Calculations on ZnIr2Zr in P4/mmm (under biaxial strain of -1.5% in the (110) plane) with HSE12s yield a lowest optical phonon at the zone centre (negative if imaginary) of 133.3 cm⁻¹.
With MACE-MPA-0 (machine-learned potential), we obtain for CoRh2Zn in Cmmm (on the lattice of IrRh2Zn) a lowest optical phonon at the zone centre (negative if imaginary) of 55.83 cm⁻¹.
Calculations on Al2BiLaO6 in Imm2 with DFT (r2SCAN) yield a lowest optical phonon at the zone centre (negative if imaginary) of 48.40 cm⁻¹ and a long-wavelength refractive index (mean over directions) of 2.227.
With DFT (r2SCAN), we obtain for CoIrRuNb in Pmmm (under biaxial strain of -1.6% in the (001) plane) a lowest optical phonon at the zone centre (negative if imaginary) of 150.0 cm⁻¹.
Calculations on BeCN2 in I-4m2 (pressurized to 2.5 GPa) with DFT (r2SCAN) yield a lowest optical phonon at the zone centre (negative if imaginary) of 365.2 cm⁻¹.
Calculations on downeyite (selenium(IV) oxide) (-3% biaxial (001) strain at constant perpendicular cell length) with HSE06+D3(BJ) yield a lowest optical phonon at the zone centre (negative if imaginary) of 45.69 cm⁻¹.
With DFT (r2SCAN), we obtain for ordered Sc0.4Ga0.6N in Imm2 (with the lattice vectors of Sc2Al3N5) a lowest optical phonon at the zone centre (negative if imaginary) of 120.1 cm⁻¹, a mean electronic relative permittivity of 5.845 and a long-wavelength refractive index (mean over directions) of 2.417.
With PET-OMAD-S (machine-learned potential), we obtain for AuK2H5 in I4mm a lowest optical phonon at the zone centre (negative if imaginary) of 33.10 cm⁻¹.
With DFT-PBEsol, we obtain for Ti3Mo2Ni in P4/mmm a lowest optical phonon at the zone centre (negative if imaginary) of 79.36 cm⁻¹.
Calculations on ordered Mg0.5Cd0.5GeAs2 in I-4 (pressurized to 1 GPa) with hybrid DFT (HSE06) yield a lowest optical phonon at the zone centre (negative if imaginary) of 58.32 cm⁻¹.
Calculations on pyrite palladium diselenide with DFT (r2SCAN) yield a lowest optical phonon at the zone centre (negative if imaginary) of 68.98 cm⁻¹.
With DFT-PBEsol, we obtain for ordered BaZr0.5Hf0.5O3 in P4/mmm a lowest optical phonon at the zone centre (negative if imaginary) of 80.20 cm⁻¹.